DFT results

AlFe2Zr2 (space group Immm, No. 71) by PBEsol -> bulk modulus 156 GPa